the gas-phase dissociative electron attachment e⁻ + CF3CF2CH3 → CF3CF2CH2 + H⁻ (parent molecule: 1,1,1,2,2-pentafluoropropane) was studied in ωB97M-V//ωB97X-D3(BJ) (remark: not checked against measurements), where its thermochemical threshold at 0 K equals 3.71 eV.

the gas-phase dissociative electron attachment e⁻ + VO(OMe) → V(OMe) + O⁻ was studied in B2GP-PLYP-D3(BJ)//ωB97X-D3(BJ) (remark: not checked against measurements), where its thermochemical threshold at 0 K equals 5.32 eV.

Within PBE0-D3(BJ)//ωB97X-D3(BJ), the gas-phase ion-pair formation e⁻ + ZnMe(NHMe) → ZnMe⁻ + NHMe⁺ (rearranged) + e⁻ (remark: not checked against measurements) is found to have a thermochemical threshold at 0 K of 8.43 eV.

Within ωB97M-V//ωB97X-D3(BJ), the gas-phase dissociative electron attachment e⁻ + BMeBr → BBr⁻ + CH3 (remark: not checked against measurements) is found to have a thermochemical threshold at 0 K of 2.66 eV.

the gas-phase dissociative electron attachment e⁻ + EtCpH → C5H5⁻ (SMILES [C]1=CC=CC1) + C2H5 (parent molecule: 1-ethylcyclopentadiene) was studied in B2GP-PLYP-D3(BJ)//ωB97X-D3(BJ) (remark: not checked against measurements), where its thermochemical threshold at 0 K equals 3.29 eV.

the gas-phase dissociative ionization e⁻ + SnCl2(OMe) → SnCl(OMe)⁺ + Cl + 2 e⁻ was studied in r2SCAN-D4//ωB97X-D3(BJ) (remark: not checked against measurements), where its thermochemical threshold at 0 K equals 11.17 eV.

Within PBE0-D3(BJ)//ωB97X-D3(BJ), the H⁻ + SnH₂Cl⁺ ion-pair channel of gas-phase SnH₃Cl under electron impact (remark: not checked against measurements) is found to have a thermochemical threshold at 0 K of 10.30 eV.

Within B2GP-PLYP-D3(BJ)//ωB97X-D3(BJ), the gas-phase dissociative electron attachment e⁻ + SiHMe3 → SiHMe2 + CH3⁻ (remark: not checked against measurements) is found to have a thermochemical threshold at 0 K of 3.84 eV.